1. α-tellurium(IV) oxide (P41212, No. 92), Hf incorporated on the Te sublattice (Hf_Te), 1 out of 8: vdW-DF3-opt2 theoretical widest gap near the Fermi level 2.756 eV, theoretical gap between filled and empty levels 2.756 eV [observed: undoped TeO2 (P41212): optical gap = 3.5 eV]
2. Ta2TiW3Mo10 (Pmmm, No. 47): MS1 (remark: doubtful: it includes the strain energy of another functional's geometry) energy of mixing from TaW2Mo5 and TaTi2Mo5 in the P42/mmc structure -28.62 meV/atom
3. L12 PtNi3 (Pm-3m), (311) surface, 6.5 Å film: HISS work function 4.59 eV
4. Cs2IrClBr5 (I4mm, No. 107), (100) surface plane, 3.7 Å thick film: HSE06 largest spin moment on one atom 0.677 μB
5. Cu3AsS4 (P-43m, No. 215), Te incorporated on the Cu sublattice (Te_Cu), 1 out of 12: HSE06 substitution energy 2.99 eV
6. Al2TeSSe (Cc, No. 9): mBEEF hole mass (harmonic mean over directions) 0.751 m_e, energy of mixing from Al2S2Se and Al2Te2Se in the I41md structure 4.647 meV/atom
7. Ta2MoN3 (Pmc21, No. 26), (110) surface plane, 8.2 Å thick film: r2SCAN+SOC (remark: doubtful: it includes the strain energy of another functional's geometry) surface energy 2.32 J/m²
8. Mg2Au4Sn (C2/m), neutral Au vacancy (next to 8 Au and 6 Mg), 42-atom cell: AM05 density of states within about 0.4 eV of the Fermi level 0.300 states/eV per atom
9. Cr4InAlC2 (P-6m2, No. 187): PBEsol (remark: without LO-TO splitting) highest zone-center phonon frequency 686 cm⁻¹
10. Sr5CaAs4P2 (Amm2, No. 38): MACE-MPA-0 (machine-learned potential) shear modulus (Hill average) 25.82 GPa, Young's modulus (Hill average) 64.64 GPa, highest zone-centre vibration of the computed cell 343.4 cm⁻¹, energy of mixing from Ca3As2P and Sr3As2P in the P-62m structure 4.721 meV/atom, Poisson's ratio (Hill average) 0.252, longitudinal speed of sound in a polycrystal 4.427 km/s
11. imiterite (Ag2HgS2): r2SCAN theoretical band gap 0.88 eV
12. RbAg3Br6 (P1, No. 1), Cl incorporated on the Br sublattice (Cl_Br) (site 2 of 6), dopant: Cl, 5.56%: HSE06 theoretical widest gap near the Fermi level 2.520 eV, theoretical gap between filled and empty levels 0.166 eV
13. Cr2AlB2 MAB phase, (100) surface plane, 8.7 Å thick film: PBEsol mean distance to the nearest neighbour 2.001 Å, distance between the film's outermost nuclei 7.282 Å, shortest distance between two atoms 1.723 Å
14. Zr2Pd2InSb (I-42d, No. 122): r2SCAN volume 21.5 Å³ per atom
15. cubic scandium trifluoride: GLLB-SC (remark: doubtful) hole mass (harmonic mean over directions) 3.821 m_e
16. tetragonal lead tetroxide, Bi incorporated on the Pb sublattice (Bi_Pb) (6-fold site), 1 out of 12: r2SCAN net spin moment of the cell 0.999 μB, largest spin moment on one atom 0.146 μB